Relaxed structures from a DFT study of SiHCl3 adsorbed on Si-terminated Mo3Si(110) precovered with 3.7 N(CH3)2 per nm²

They can include metastable forms and reference structures, such as a clean host or a free molecule. Learned potentials proposed many of the starting structures, and made any amorphous part.

A slab (C10Cl3H31Mo48N5Si25), relaxed in rev-vdW-DF2 with the first 32 atoms held:
122
Lattice="11.9807 0 0 -3.9936 11.2955 0 0 0 27.5" pbc="T T F"
Si 5.99 0 6
Si 9.984 1.412 6
Si 1.997 2.824 6
Si 5.99 4.236 6
Si -1.997 5.648 6
Si 1.997 7.06 6
Si 5.99 8.472 6
Si -1.997 9.884 6
Mo 0.499 0.706 6.865
Mo 3.494 0.706 6.865
Mo -0.499 3.53 6.865
Mo 8.486 3.53 6.865
Mo 4.493 6.354 6.865
Mo 7.488 6.354 6.865
Mo 0.499 9.178 6.865
Mo 3.494 9.178 6.865
Mo 7.987 0.706 7.729
Mo 5.99 2.118 7.729
Mo 3.994 3.53 7.729
Mo 1.997 4.942 7.729
Mo 0 6.354 7.729
Mo -1.997 7.766 7.729
Mo 7.987 9.178 7.729
Mo 5.99 10.589 7.729
Mo 1.498 2.118 8.594
Mo 10.483 2.118 8.594
Mo 6.489 4.942 8.594
Mo 9.485 4.942 8.594
Mo 2.496 7.766 8.594
Mo 5.491 7.766 8.594
Mo -1.498 10.589 8.594
Mo 1.498 10.589 8.594
Si 0.002 0.007 9.444
Si 3.989 1.407 9.447
Si 7.99 2.816 9.445
Si 4 5.642 9.418
Si 7.988 7.049 9.415
Si 0.007 8.489 9.44
Si 3.987 9.882 9.434
Si 0.015 4.239 9.456
Mo 9.438 0.631 10.343
Mo 6.524 0.781 10.347
Mo 5.458 3.425 10.315
Mo 2.551 3.593 10.342
Mo 1.455 6.295 10.336
Mo -1.419 6.425 10.302
Mo -2.569 9.11 10.322
Mo 6.538 9.258 10.297
Mo 10.017 3.541 11.137
Mo 8.01 4.934 11.14
Mo 5.994 6.346 11.119
Mo 3.979 7.76 11.137
Mo -0.001 10.584 11.149
Mo 1.995 0.698 11.154
Mo 0.003 2.107 11.161
Mo 1.99 9.182 11.16
Mo 3.621 5.07 11.999
Mo 8.398 7.616 11.995
Mo 4.405 10.455 12.029
Mo 4.382 1.988 12.145
Mo 7.608 2.22 12.088
Mo 0.494 4.887 12.142
Mo -0.467 7.841 12.082
Mo 7.533 10.665 12.133
Si 9.989 1.378 12.749
Si 2.046 2.839 12.74
Si 5.957 4.16 12.662
Si -1.911 5.725 12.68
Si 6.032 8.529 12.658
Si -2.039 9.839 12.706
Si 6.048 0.074 12.783
Si 1.989 7.048 12.821
N 5.065 0.928 14.142
N -3.196 10.234 14.123
N 8.933 1.809 14.21
N 1.336 3.801 14.156
H 1.23 0.986 14.335
H -0.487 2.78 14.333
H -0.416 10.72 14.265
H 9.351 3.882 14.355
H 3.206 4.768 14.52
N 2.065 7.433 14.539
H 8.492 8.155 14.485
H 4.158 7.436 14.637
H 4.53 11.049 14.609
H 6.527 2.362 14.677
H -0.034 7.467 14.742
C 0.85 0.154 14.939
C 4.084 0.156 14.907
C 9.05 3.044 14.998
C 0.204 3.348 14.965
C 8.462 9.12 15.022
C 8.751 0.687 15.149
C 5.675 1.841 15.119
C 2.331 4.38 15.071
H 6.439 6.418 15.092
H 11.814 0.4 15.288
H 3.345 0.846 15.34
C 0.878 7.732 15.31
C 3.288 7.709 15.253
H 4.93 2.595 15.42
H -0.321 4.224 15.38
H 7.45 9.251 15.439
H 8.077 3.289 15.456
H 3.384 8.787 15.51
H 1.888 5.212 15.637
H 0.819 8.805 15.576
H 9.673 0.524 15.74
H 0.587 10.913 15.736
H 1.492 0.014 15.828
H 0.537 2.713 15.809
H 9.777 2.93 15.822
H 2.69 3.607 15.778
H -2.785 9.069 15.849
H 7.933 0.894 15.851
H 5.99 1.29 16.025
H 3.331 7.141 16.205
H 0.856 7.156 16.26
Si 6.718 6.267 16.538
Cl 8.735 6.035 16.841
Cl 5.742 4.628 17.292
Cl 6.08 7.913 17.586

A slab (C10Cl3H31Mo48N5Si25), relaxed in rev-vdW-DF2 with the first 32 atoms held:
122
Lattice="11.9807 0 0 -3.9936 11.2955 0 0 0 27.5" pbc="T T F"
Si 5.99 0 6
Si 9.984 1.412 6
Si 1.997 2.824 6
Si 5.99 4.236 6
Si -1.997 5.648 6
Si 1.997 7.06 6
Si 5.99 8.472 6
Si -1.997 9.884 6
Mo 0.499 0.706 6.865
Mo 3.494 0.706 6.865
Mo -0.499 3.53 6.865
Mo 8.486 3.53 6.865
Mo 4.493 6.354 6.865
Mo 7.488 6.354 6.865
Mo 0.499 9.178 6.865
Mo 3.494 9.178 6.865
Mo 7.987 0.706 7.729
Mo 5.99 2.118 7.729
Mo 3.994 3.53 7.729
Mo 1.997 4.942 7.729
Mo 0 6.354 7.729
Mo -1.997 7.766 7.729
Mo 7.987 9.178 7.729
Mo 5.99 10.589 7.729
Mo 1.498 2.118 8.594
Mo 10.483 2.118 8.594
Mo 6.489 4.942 8.594
Mo 9.485 4.942 8.594
Mo 2.496 7.766 8.594
Mo 5.491 7.766 8.594
Mo -1.498 10.589 8.594
Mo 1.498 10.589 8.594
Si 7.993 2.829 9.424
Si -0.004 4.234 9.442
Si 3.988 5.66 9.436
Si 7.991 7.06 9.427
Si 3.982 9.871 9.438
Si 3.979 1.408 9.457
Si 0.002 8.482 9.45
Si -3.981 11.288 9.456
Mo 9.428 0.621 10.288
Mo 6.546 0.763 10.317
Mo 5.446 3.462 10.317
Mo 2.529 3.609 10.336
Mo 1.412 6.286 10.315
Mo -1.408 6.428 10.317
Mo -2.534 9.103 10.344
Mo 6.514 9.249 10.34
Mo -0.001 2.107 11.127
Mo 9.992 3.533 11.139
Mo 7.982 4.956 11.123
Mo 5.99 6.357 11.136
Mo 1.986 9.178 11.133
Mo 1.994 0.706 11.216
Mo 4.003 7.775 11.164
Mo 0.002 10.597 11.165
Mo 7.557 2.232 11.985
Mo 3.598 5.036 12.012
Mo 8.381 7.649 12.003
Mo 4.463 2.08 12.059
Mo 4.414 10.489 12.104
Mo 7.495 10.617 12.094
Mo 0.419 4.808 12.156
Mo -0.417 7.896 12.17
Si 9.921 1.322 12.641
Si 6.017 0.078 12.739
Si -1.932 5.723 12.656
Si 1.937 6.973 12.664
Si 2.06 2.872 12.761
Si 6.009 4.203 12.813
Si -2.092 9.831 12.765
Si 5.982 8.51 12.871
N 1.174 3.746 14.149
N 3.167 10.857 14.116
H -0.47 2.417 14.241
N -1.245 8.962 14.166
H 2.57 8.829 14.29
H 0.378 10.301 14.334
H 8.327 5.017 14.406
H 4.908 6.323 14.422
N 6.482 4.02 14.523
H 7.611 1.597 14.554
H 2.869 4.943 14.611
H 9.031 7.747 14.574
N 6.008 8.098 14.601
C 0.141 3.032 14.912
C 2.995 9.632 14.906
H 4.776 2.867 14.968
C -0.276 9.705 14.981
C 7.581 0.615 15.05
C 1.995 4.497 15.112
C -2.078 8.177 15.093
H 7.201 9.76 15.085
C 7.679 4.542 15.155
C 5.239 7.027 15.198
H 3.977 9.312 15.275
H 8.591 0.391 15.431
H -0.514 3.756 15.428
C 5.563 3.44 15.486
H -1.488 7.345 15.513
H 8.251 3.728 15.645
H 1.402 5.316 15.555
H 0.331 8.994 15.563
C 6.589 8.99 15.583
H 0.616 2.376 15.667
H 4.338 7.398 15.73
H -0.794 10.386 15.684
H 2.341 9.815 15.776
H 6.88 0.665 15.903
H 2.349 3.828 15.919
H 7.444 5.29 15.937
H 5.844 6.481 15.942
H -2.438 8.819 15.916
H 5.073 4.22 16.105
H 6.096 2.761 16.175
H 5.813 9.504 16.19
H 10.411 1.179 16.279
H 7.232 8.434 16.292
Si 10.796 1.027 17.694
Cl 0.592 0.013 17.808
Cl -0.978 2.868 18.562
Cl 5.353 11.276 18.69

A slab (C10Cl3H31Mo48N5Si25), relaxed in rev-vdW-DF2 with the first 32 atoms held:
122
Lattice="11.9807 0 0 -3.9936 11.2955 0 0 0 27.5" pbc="T T F"
Si 5.99 0 6
Si 9.984 1.412 6
Si 1.997 2.824 6
Si 5.99 4.236 6
Si -1.997 5.648 6
Si 1.997 7.06 6
Si 5.99 8.472 6
Si -1.997 9.884 6
Mo 0.499 0.706 6.865
Mo 3.494 0.706 6.865
Mo -0.499 3.53 6.865
Mo 8.486 3.53 6.865
Mo 4.493 6.354 6.865
Mo 7.488 6.354 6.865
Mo 0.499 9.178 6.865
Mo 3.494 9.178 6.865
Mo 7.987 0.706 7.729
Mo 5.99 2.118 7.729
Mo 3.994 3.53 7.729
Mo 1.997 4.942 7.729
Mo 0 6.354 7.729
Mo -1.997 7.766 7.729
Mo 7.987 9.178 7.729
Mo 5.99 10.589 7.729
Mo 1.498 2.118 8.594
Mo 10.483 2.118 8.594
Mo 6.489 4.942 8.594
Mo 9.485 4.942 8.594
Mo 2.496 7.766 8.594
Mo 5.491 7.766 8.594
Mo -1.498 10.589 8.594
Mo 1.498 10.589 8.594
Si 0.006 0.007 9.439
Si 3.991 1.407 9.433
Si -0.002 4.24 9.445
Si 4.004 5.66 9.438
Si 7.977 7.043 9.437
Si -0.005 8.469 9.44
Si 3.992 9.873 9.439
Si 7.994 2.83 9.456
Mo 9.449 0.631 10.336
Mo 6.533 0.773 10.327
Mo 5.439 3.475 10.331
Mo 2.562 3.615 10.289
Mo 1.472 6.291 10.34
Mo -1.46 6.417 10.342
Mo -2.575 9.105 10.306
Mo 6.55 9.263 10.298
Mo 1.99 0.696 11.146
Mo 0.003 2.13 11.121
Mo 5.999 6.356 11.127
Mo 1.985 9.165 11.145
Mo -0.003 10.559 11.134
Mo 9.986 3.539 11.169
Mo 7.995 4.942 11.176
Mo 3.976 7.753 11.166
Mo 4.429 2.006 11.997
Mo 4.396 10.512 12.015
Mo 7.537 2.166 12.058
Mo 0.48 4.917 12.055
Mo 3.581 5.053 12.113
Mo 8.438 7.693 12.083
Mo -0.456 7.81 12.057
Mo 7.555 10.711 12.141
Si 2.059 2.917 12.634
Si 6.048 8.556 12.64
Si -2.061 9.799 12.669
Si 5.977 0.021 12.811
Si 9.956 1.393 12.764
Si 5.978 4.17 12.766
Si -1.94 5.698 12.875
Si 1.995 7.024 12.884
N 10.834 0.465 14.139
N 4.814 4.701 14.126
H 0.574 1.695 14.263
H 5.418 6.729 14.284
H 3.223 9.126 14.412
H -0.28 10.428 14.422
N 5.492 0.248 14.51
H 4.319 2.678 14.576
N 9.771 5.292 14.581
N 1.977 7.451 14.604
H 5.064 10.681 14.588
H -0.565 3.984 14.692
H 8.029 6.459 14.763
C -0.037 1.054 14.909
H 7.171 1.446 14.945
C 5.058 5.913 14.921
H 9.844 3.217 15.044
H 7.773 4.704 15.006
C 4.368 3.661 15.068
H 0.665 5.882 15.077
C 5.986 11.026 15.085
C 10.437 4.155 15.171
C 8.485 5.546 15.184
C 2.777 8.5 15.198
C 0.321 10.988 15.151
H 0.602 0.248 15.308
H 4.115 6.219 15.393
C 6.401 0.856 15.467
H 3.362 3.905 15.451
H 6.515 10.137 15.465
H 3.682 0.494 15.583
C 1.269 6.647 15.583
H 5.8 5.716 15.716
H -0.422 1.65 15.757
H 3.601 8.097 15.823
H 9.7 0.381 15.935
H 5.072 3.6 15.919
H 2.162 9.138 15.856
H 0.587 10.302 15.978
H 6.911 0.089 16.086
H 5.853 1.523 16.154
H 0.587 7.271 16.192
H -1.385 4.313 16.255
H 8.586 5.68 16.278
H 1.969 6.138 16.28
Cl -2.31 8.721 16.279
Cl 6.671 8.059 17.598
Si 8.529 8.845 17.963
Cl -3.656 10.808 18.514
H -2.82 8.093 19.065

A slab (C10Cl3H31Mo48N5Si25), relaxed in rev-vdW-DF2 with the first 32 atoms held:
122
Lattice="11.9807 0 0 -3.9936 11.2955 0 0 0 27.5" pbc="T T F"
Si 5.99 0 6
Si 9.984 1.412 6
Si 1.997 2.824 6
Si 5.99 4.236 6
Si -1.997 5.648 6
Si 1.997 7.06 6
Si 5.99 8.472 6
Si -1.997 9.884 6
Mo 0.499 0.706 6.865
Mo 3.494 0.706 6.865
Mo -0.499 3.53 6.865
Mo 8.486 3.53 6.865
Mo 4.493 6.354 6.865
Mo 7.488 6.354 6.865
Mo 0.499 9.178 6.865
Mo 3.494 9.178 6.865
Mo 7.987 0.706 7.729
Mo 5.99 2.118 7.729
Mo 3.994 3.53 7.729
Mo 1.997 4.942 7.729
Mo 0 6.354 7.729
Mo -1.997 7.766 7.729
Mo 7.987 9.178 7.729
Mo 5.99 10.589 7.729
Mo 1.498 2.118 8.594
Mo 10.483 2.118 8.594
Mo 6.489 4.942 8.594
Mo 9.485 4.942 8.594
Mo 2.496 7.766 8.594
Mo 5.491 7.766 8.594
Mo -1.498 10.589 8.594
Mo 1.498 10.589 8.594
Si 7.992 2.829 9.421
Si -0.003 4.233 9.441
Si 3.987 5.66 9.438
Si 7.991 7.061 9.426
Si 3.982 9.871 9.438
Si 3.98 1.408 9.459
Si 0.004 8.483 9.451
Si -3.98 11.288 9.457
Mo 9.428 0.62 10.285
Mo 6.545 0.764 10.32
Mo 5.444 3.462 10.319
Mo 2.528 3.606 10.339
Mo 1.414 6.286 10.314
Mo -1.409 6.426 10.311
Mo -2.533 9.103 10.346
Mo 6.514 9.249 10.341
Mo 0 2.107 11.127
Mo 9.991 3.531 11.135
Mo 7.98 4.956 11.12
Mo 5.989 6.359 11.137
Mo 1.987 9.182 11.137
Mo 1.996 0.708 11.219
Mo 4.003 7.777 11.166
Mo 0.004 10.599 11.17
Mo 7.559 2.236 11.982
Mo 3.593 5.034 12.015
Mo 8.379 7.646 12
Mo 4.462 2.084 12.067
Mo 4.417 10.494 12.106
Mo 7.498 10.616 12.094
Mo 0.415 4.806 12.152
Mo -0.422 7.888 12.162
Si 9.924 1.323 12.635
Si -1.937 5.717 12.649
Si 6.025 0.088 12.749
Si 1.935 6.976 12.663
Si 2.051 2.877 12.775
Si 6.008 4.209 12.814
Si -2.086 9.83 12.765
Si 5.984 8.515 12.877
N -1.239 8.906 14.142
N 3.195 10.879 14.121
N 1.144 3.758 14.154
H -0.508 2.436 14.255
H 2.621 8.847 14.303
H 0.413 10.208 14.318
H 8.293 5.094 14.411
H 4.884 6.348 14.43
H 7.627 1.626 14.546
N 6.47 4.06 14.529
H 2.842 4.954 14.609
H 9.003 7.741 14.555
N 6.001 8.112 14.61
C 0.093 3.068 14.919
C 3.02 9.661 14.921
C 7.618 0.646 15.047
H 4.772 2.903 14.963
C -0.23 9.591 14.956
C 1.95 4.54 15.105
C -2.084 8.132 15.068
H 7.213 9.763 15.093
C 7.665 4.589 15.157
C 5.221 7.049 15.207
H 3.997 9.359 15.315
H 8.638 0.439 15.415
H -0.57 3.811 15.396
C 5.559 3.467 15.49
H 1.358 5.385 15.498
H -1.516 7.272 15.464
H 0.382 8.846 15.488
H 8.26 3.777 15.62
C 6.599 8.996 15.592
H 0.534 2.429 15.708
H 4.324 7.428 15.739
H -0.72 10.237 15.706
H 2.344 9.845 15.775
H 6.927 0.694 15.908
H 5.821 6.495 15.95
H -2.409 8.771 15.907
H 2.274 3.908 15.95
H 7.424 5.315 15.958
H 3.169 1.509 16.054
H 5.071 4.237 16.123
H 6.097 2.777 16.166
H 5.837 9.518 16.208
H 7.243 8.428 16.29
Si 3.05 1.188 17.491
Cl 1.355 0.079 17.796
Cl 4.69 0.128 18.109
Cl 2.934 2.908 18.594

A slab (C10Cl3H31Mo48N5Si25), relaxed in rev-vdW-DF2 with the first 32 atoms held:
122
Lattice="11.9807 0 0 -3.9936 11.2955 0 0 0 27.5" pbc="T T F"
Si 5.99 0 6
Si 9.984 1.412 6
Si 1.997 2.824 6
Si 5.99 4.236 6
Si -1.997 5.648 6
Si 1.997 7.06 6
Si 5.99 8.472 6
Si -1.997 9.884 6
Mo 0.499 0.706 6.865
Mo 3.494 0.706 6.865
Mo -0.499 3.53 6.865
Mo 8.486 3.53 6.865
Mo 4.493 6.354 6.865
Mo 7.488 6.354 6.865
Mo 0.499 9.178 6.865
Mo 3.494 9.178 6.865
Mo 7.987 0.706 7.729
Mo 5.99 2.118 7.729
Mo 3.994 3.53 7.729
Mo 1.997 4.942 7.729
Mo 0 6.354 7.729
Mo -1.997 7.766 7.729
Mo 7.987 9.178 7.729
Mo 5.99 10.59 7.729
Mo 1.498 2.118 8.594
Mo 10.483 2.118 8.594
Mo 6.49 4.942 8.594
Mo 9.485 4.942 8.594
Mo 2.496 7.766 8.594
Mo 5.491 7.766 8.594
Mo -1.498 10.59 8.594
Mo 1.498 10.59 8.594
Si 7.992 2.829 9.424
Si -0.003 4.234 9.441
Si 3.988 5.66 9.438
Si 7.991 7.061 9.427
Si 3.982 9.87 9.438
Si 3.98 1.408 9.456
Si 0.004 8.482 9.452
Si -3.981 11.288 9.455
Mo 9.426 0.621 10.284
Mo 6.546 0.763 10.318
Mo 5.445 3.461 10.317
Mo 2.529 3.608 10.336
Mo 1.412 6.285 10.317
Mo -1.407 6.428 10.317
Mo -2.533 9.103 10.343
Mo 6.514 9.249 10.339
Mo -0.002 2.107 11.124
Mo 9.992 3.534 11.138
Mo 7.983 4.958 11.121
Mo 5.99 6.359 11.139
Mo 1.987 9.179 11.136
Mo 1.995 0.707 11.214
Mo 4.002 7.775 11.167
Mo 0.005 10.599 11.167
Mo 7.558 2.233 11.986
Mo 3.594 5.031 12.016
Mo 8.382 7.652 12.003
Mo 4.46 2.076 12.057
Mo 4.417 10.488 12.105
Mo 7.496 10.621 12.088
Mo 0.415 4.802 12.159
Mo -0.417 7.895 12.171
Si 9.919 1.323 12.633
Si 6.029 0.086 12.747
Si -1.933 5.727 12.656
Si 1.935 6.968 12.668
Si 2.058 2.872 12.766
Si 6.006 4.205 12.803
Si -2.091 9.834 12.761
Si 5.985 8.513 12.873
N 3.187 10.857 14.12
H -0.435 2.32 14.24
N 1.157 3.713 14.161
N -1.247 8.969 14.166
H 2.54 8.845 14.287
H 0.379 10.305 14.332
H 8.393 4.877 14.365
N 6.495 3.993 14.506
H 4.988 6.308 14.454
H 7.65 1.591 14.563
H 2.824 4.946 14.633
H 9.028 7.757 14.578
N 6.019 8.126 14.61
C 0.122 2.984 14.912
C 2.991 9.631 14.905
H 4.767 2.878 14.964
C -0.277 9.712 14.98
C 7.62 0.608 15.057
C 1.959 4.479 15.13
C 7.697 4.505 15.129
C -2.08 8.188 15.094
H 7.145 9.841 15.068
C 5.284 7.038 15.22
H 3.964 9.282 15.265
H 8.633 0.383 15.433
H -0.586 3.698 15.365
C 5.566 3.438 15.477
H -1.49 7.357 15.518
H 1.348 5.283 15.573
H 0.328 9.001 15.565
C 6.567 9.054 15.578
H 0.581 2.374 15.713
H 8.206 3.709 15.708
H 4.364 7.383 15.737
H -0.794 10.396 15.681
H 7.481 5.335 15.831
H 2.345 9.827 15.78
H 6.923 0.663 15.913
H 2.325 3.815 15.935
H -2.44 8.835 15.915
H 5.901 6.526 15.98
H 5.094 4.232 16.091
H 6.089 2.755 16.169
H 5.779 9.547 16.184
H 7.236 8.531 16.288
H 8.26 6.979 17.61
Cl -1.504 5.121 17.722
Si 8.835 6.009 18.562
Cl 7.443 4.581 19.012
Cl 9.391 6.982 20.271
